DFT results

HfN$_6$Nb$_2$Zr$_3$ (space group P3m1) was studied in PET-OMat-S (machine-learned potential), where its atomic volume equals 12 A^3/atom.
Within GGA-PBEsol, Ag$_2$Co$_2$MgMn (space group P2$_1$/m) (-2.25% strain applied along the [001] axis) is found to have a net magnetization of 0.9 Bohr magnetons per atom.
Within GGA-PBEsol, Cl$_4$I$_2$Li$_3$Na$_3$ (space group P2/m) ((100) biaxial strain, ε = -1.5%) is found to have an a-axis lattice constant of 7.006 Å, a unit cell dimension b of 3.936 Å, a unit-cell parameter c of 9.546 Å, a calculated density of 3.062 g/cm³, a mean nearest-neighbour distance of 2.720 Å and a shortest bond length from Cl to its first coordination sphere of 2.624 Å.
Within GGA-PBE, CuAu-ordered InGaSb2 (space group P-4m2) (-4.5% biaxial strain in the (110) plane) is found to have an a-axis lattice constant of 4.539 Å, a unit-cell parameter c of 6.154 Å, a calculated density of 5.629 g/cm³, a mean nearest-neighbour distance of 2.713 Å, a shortest bond length from In to its first coordination sphere of 2.804 Å and a longest center-to-vertex distance in the In coordination polyhedron of 2.804 Å.
VCuBr2F (space group P2/m) (at 10 GPa) was studied in r²SCAN, where its highest spin moment of any atom equals 2.611 μB.
Within rigid-ion Morse (force field), MgO$_4$Zn$_3$ (space group Amm2) (-2.4% strain applied along the [010] axis) is found to have a total energy per atom referenced to zero strain of 2.202 meV/atom and a uniaxial stress (+ tensile, − compressive) of -2.581 GPa.
AlGa$_2$In$_3$N$_6$ (space group Cm) (+1% strain applied along the [001] axis) was studied in GGA-PBE, where its directionally averaged hole effective mass (harmonic mean) equals 0.280 m₀.
Within HSE, GaN$_2$Sc (space group Cm) is found to have a computed minimum direct energy gap of 3.283 eV.
Within GGA-PBEsol, a 2D sheet of SSeTa is found to have a density of states N(E) averaged over approximately E$_F$ ± 0.2 eV of 0.804 states/eV per atom and an average in-plane Young's modulus Y$_{2D}$ of 100.1 N/m.
Within GGA-PBE, Ba$_4$CaO$_5$ (space group I4/mmm) ((100) biaxial strain, ε = +0.8%) is found to have an average electron effective mass of 0.52 m₀.
GeSiN2O (space group P21) (+1.5% biaxial strain in the (100) plane) was studied in GGA-PBE (remark: doubtful), where its directionally averaged hole effective mass (harmonic mean) equals 7.201 m₀.
Al$_2$Ga$_3$InN$_6$ (space group P3m1) was studied in PET-OMAD-S (machine-learned potential), where its compression modulus equals 173 GPa.
Within PET-MAD-S 1.6 (machine-learned potential), CN$_5$Nb$_6$ (space group P2/m) is found to have a lowest zone-center optical phonon frequency (negative if imaginary) of -237.7 1/cm.
Within GW (G0W0 from PBE), Pb$_2$STe (space group R$\bar{3}$m) ((0001) plane strained biaxially by +3%, remaining dimensions unchanged) is found to have a computed electronic band gap of 1.0 eV.
CdGa$_2$O$_6$Sn (space group P$\bar{6}$m2) was studied in SevenNet-l3i5 (machine-learned potential), where its atomic volume equals 13 A^3/atom.
Ga$_2$N$_4$ScY (space group R$\bar{3}$m) was studied in GGA-PBEsol, where its compression modulus equals 201 GPa.